Computed values

Within LC-ωPBE-D3(BJ)/SMD//B3LYP-D4 with no outer waters, the aqueous conversion of [Ta(H3SiO4)2(OH)3(H2O)] (distorted octahedral, singlet, ligand bound by 2 O, protonated at O ×6) to [TaO(H3SiO4)2(OH)(H2O)2] (octahedral, singlet, ligand bound by 2 O, protonated at O ×6) (balanced by liquid water; ligand, in any protonation state: silicate) (remark: not checked against measurements) is found to have a standard free energy change ΔG° at 25 °C of 14.6 kJ mol⁻¹.
Within PBE0-D3(BJ)/SMD//B3LYP-D4 with no outer waters, the formation of trigonal-bipyramidal [CdCl(H2O)4]⁺(aq) from octahedral [CdCl(H2O)5]⁺(aq) (both singlets) (balanced with H2O(l)) (remark: not checked against measurements) is found to have a standard free energy change ΔG° at 25 °C of -1.3 kJ mol⁻¹.
Within ωB97M-V/SMD//B3LYP-D4 with 12 explicit outer waters and a learned potential's vibrations, the aqueous conversion of [Cr(C2H8N2)(H2O)4]³⁺ (octahedral, quartet, ligand bound by 2 amine N) to [Cr(C2H9N2)(OH)(H2O)4]³⁺ (octahedral, quartet, ligand bound by 1 amine N, protonated at amine N) (balanced by liquid water; ligand, in any protonation state: ethylenediamine) (remark: not checked against measurements; unsure by about 10 kJ/mol) is found to have a standard free energy change ΔG° at 25 °C of 10.0 kJ mol⁻¹.
Within PBE0-D3(BJ)/SMD//B3LYP-D4 with no outer waters, the aqueous conversion of [Ag(C2O4)(H2O)2]⁻ (roughly tetrahedral, singlet, ligand bound by 2 carboxyl O) to [Ag(C2O4)(H2O)]⁻ (T-shaped, singlet, ligand bound by 2 carboxyl O) (balanced by liquid water; ligand, in any protonation state: oxalate) (remark: not checked against measurements) is found to have a standard free energy change ΔG° at 25 °C of -1.0 kJ mol⁻¹.
Within PBE0-D3(BJ)/SMD//B3LYP-D4 with no outer waters, the aqueous conversion of [TaO(C2H4NO2)(OH)2(H2O)] (distorted octahedral, singlet, ligand bound by 1 amine N and 1 carboxyl O) to [Ta(C2H4NO2)(OH)4] (octahedral, singlet, ligand bound by 1 amine N and 1 carboxyl O) (balanced by liquid water; ligand, in any protonation state: glycinate) (remark: not checked against measurements) is found to have a standard free energy change ΔG° at 25 °C of -7.6 kJ mol⁻¹.
the aqueous conversion of [Cu(OH)2(H2O)3] (square pyramidal, doublet) to [Cu(OH)2(H2O)2] (square planar, doublet) (balanced with H2O(l)) was studied in PBE0-D3(BJ)/SMD//B3LYP-D4 with no outer waters (remark: not checked against measurements), where its standard free energy change ΔG° at 25 °C equals -3.4 kJ mol⁻¹.
the aqueous conversion of [Ni(C4H3O6)(H2O)3]⁻ (octahedral, triplet, ligand bound by 1 alcohol O and 2 carboxyl O, protonated at alcohol O) to [Ni(C4H3O6)(H2O)3]⁻ (octahedral, triplet, ligand bound by 1 alcohol O, 1 alcohol OH and 1 carboxyl O, protonated at coordinated alcohol O) (ligand, in any protonation state: L-tartrate) was studied in ωB97M-V/SMD//B3LYP-D4 with 12 explicit outer waters and a learned potential's vibrations (remark: not checked against measurements; unsure by about 10 kJ/mol), where its standard free energy change ΔG° at 25 °C equals 9.0 kJ mol⁻¹.
Within ωB97M-V/SMD//B3LYP-D4 with 12 explicit outer waters and a learned potential's vibrations, the aqueous conversion of [Cu(C2H2N3)(H2O)4]⁺ (square pyramidal, doublet, ligand bound by 1 ring N) to [Cu(C2H2N3)(H2O)5]⁺ (octahedral, doublet, ligand bound by 1 ring N) (balanced by liquid water; ligand, in any protonation state: 1,2,3-triazole) (remark: not checked against measurements; unsure by about 10 kJ/mol) is found to have a standard free energy change ΔG° at 25 °C of 8.0 kJ mol⁻¹.